r²SCAN run on BaAu10Al2 (space group Fmmm) finished: mean Bader basin volume (Ba) = 23.3 Å³, mean Bader basin volume (Au) = 21.7 Å³, mean Bader basin volume (Al) = 6.0 Å³
r²SCAN+rVV10 run on C10H8Cl2CuN2 (space group C2/c) finished: mean Bader basin volume (N) = 12.7 Å³, mean Bader basin volume (H) = 6.0 Å³, mean Bader basin volume (Cu) = 11.3 Å³, mean Bader basin volume (C) = 10.0 Å³, mean Bader basin volume (Cl) = 30.8 Å³
r²SCAN+rVV10 run on lutetium oxyiodide (space group P4/nmm, No. 129) finished: mean Bader basin volume (Lu) = 13.2 Å³, mean Bader basin volume (O) = 12.2 Å³, mean Bader basin volume (I) = 42.3 Å³
r²SCAN run on CuS2 (space group R-3m) finished: mean Bader basin volume (Cu) = 11.1 Å³, mean Bader basin volume (S) = 20.2 Å³
r²SCAN run on YPd8P2 (yttrium palladium phosphide) (space group C2/m, No. 12) finished: mean Bader basin volume (Y) = 15.0 Å³, mean Bader basin volume (Pd) = 16.6 Å³, mean Bader basin volume (P) = 13.3 Å³
r²SCAN+U run on ABW-type CsCoPO4 (space group P21/c, No. 14) finished: mean Bader basin volume (Cs) = 35.6 Å³, mean Bader basin volume (Co) = 11.7 Å³, mean Bader basin volume (P) = 2.8 Å³, mean Bader basin volume (O) = 16.6 Å³
r²SCAN+U+rVV10 run on CaAgMoCl6 (calcium silver molybdenum chloride) (space group P-31c, No. 163) finished: mean Bader basin volume (Ag) = 19.7 Å³, mean Bader basin volume (Ca) = 13.0 Å³, mean Bader basin volume (Mo) = 14.1 Å³, mean Bader basin volume (Cl) = 29.0 Å³
r²SCAN run on Mo12Ga2AlSi (molybdenum gallium aluminum silicide) (space group Pmmm, No. 47) finished: mean Bader basin volume (Mo) = 15.8 Å³, mean Bader basin volume (Ga) = 13.5 Å³, mean Bader basin volume (Al) = 8.3 Å³, mean Bader basin volume (Si) = 14.9 Å³
r²SCAN run on SrCeGe2O7 (space group C2, No. 5) finished: mean Bader basin volume (Sr) = 17.6 Å³, mean Bader basin volume (Ce) = 16.4 Å³, mean Bader basin volume (Ge) = 8.1 Å³, mean Bader basin volume (O) = 16.7 Å³
r²SCAN run on CrPd6Pt2 (space group P-1) finished: mean Bader basin volume (Cr) = 10.2 Å³, mean Bader basin volume (Pd) = 14.9 Å³, mean Bader basin volume (Pt) = 17.0 Å³
r²SCAN+rVV10 run on Na3La2NpSe6 (space group C2/m) finished: mean Bader basin volume (Na) = 9.8 Å³, mean Bader basin volume (La) = 21.9 Å³, mean Bader basin volume (Np) = 22.2 Å³, mean Bader basin volume (Se) = 39.2 Å³
r²SCAN run on double perovskite Sr2LuTaO6 finished: mean Bader basin volume (Sr) = 16.4 Å³, mean Bader basin volume (Lu) = 11.4 Å³, mean Bader basin volume (Ta) = 8.9 Å³, mean Bader basin volume (O) = 14.1 Å³
r²SCAN run on TlAcUO6 (space group P-31c) finished: mean Bader basin volume (Tl) = 16.0 Å³, mean Bader basin volume (Ac) = 23.3 Å³, mean Bader basin volume (U) = 14.2 Å³, mean Bader basin volume (O) = 16.3 Å³
r²SCAN+rVV10 run on Ba2AgN (barium silver nitride) (space group R3m, No. 160) finished: mean Bader basin volume (Ba) = 27.9 Å³, mean Bader basin volume (Ag) = 37.5 Å³, mean Bader basin volume (N) = 19.6 Å³
r²SCAN run on BaTeF6 (space group Fdd2, No. 43) finished: mean Bader basin volume (Ba) = 23.6 Å³, mean Bader basin volume (Te) = 15.5 Å³, mean Bader basin volume (F) = 14.9 Å³
r²SCAN+rVV10 run on BaCuPuSe3 (space group Cmcm) finished: mean Bader basin volume (Ba) = 26.8 Å³, mean Bader basin volume (Cu) = 14.8 Å³, mean Bader basin volume (Pu) = 20.8 Å³, mean Bader basin volume (Se) = 31.8 Å³
r²SCAN+rVV10 run on La3CSe2 (space group C2/c, No. 15) finished: mean Bader basin volume (La) = 22.8 Å³, mean Bader basin volume (C) = 23.4 Å³, mean Bader basin volume (Se) = 32.0 Å³
r²SCAN+rVV10 run on Rb5Pa3Te8 (rubidium protactinium telluride) (space group R-3m, No. 166) finished: mean Bader basin volume (Rb) = 29.6 Å³, mean Bader basin volume (Pa) = 24.9 Å³, mean Bader basin volume (Te) = 52.1 Å³
r²SCAN run on Rb2YbNb2O7 (rubidium ytterbium niobium oxide) (space group I4/mmm, No. 139) finished: mean Bader basin volume (Rb) = 24.3 Å³, mean Bader basin volume (Yb) = 14.4 Å³, mean Bader basin volume (Nb) = 9.0 Å³, mean Bader basin volume (O) = 13.9 Å³
r²SCAN run on Tl2CdZnF6 (thallium cadmium zinc fluoride) (space group P4/mmm, No. 123) finished: mean Bader basin volume (Tl) = 26.4 Å³, mean Bader basin volume (Cd) = 13.3 Å³, mean Bader basin volume (Zn) = 8.8 Å³, mean Bader basin volume (F) = 13.6 Å³
r²SCAN run on La2AlGe6 (lanthanum aluminum germanide) (space group C2/m, No. 12) finished: mean Bader basin volume (La) = 22.6 Å³, mean Bader basin volume (Al) = 9.5 Å³, mean Bader basin volume (Ge) = 23.9 Å³
r²SCAN+rVV10 run on C16H17ClN4OS (space group P-1, No. 2) finished: mean Bader basin volume (C) = 9.2 Å³, mean Bader basin volume (H) = 5.7 Å³, mean Bader basin volume (O) = 16.5 Å³, mean Bader basin volume (N) = 15.7 Å³, mean Bader basin volume (S) = 33.5 Å³, mean Bader basin volume (Cl) = 29.8 Å³
r²SCAN+rVV10 run on BaLuCuTe2Se (space group Cmcm, No. 63) finished: mean Bader basin volume (Ba) = 27.1 Å³, mean Bader basin volume (Lu) = 15.1 Å³, mean Bader basin volume (Cu) = 15.2 Å³, mean Bader basin volume (Te) = 40.0 Å³, mean Bader basin volume (Se) = 30.3 Å³
r²SCAN run on Ni-Pd compound Ni3Pd (space group I4/mmm, No. 139) finished: mean Bader basin volume (Ni) = 10.8 Å³, mean Bader basin volume (Pd) = 14.7 Å³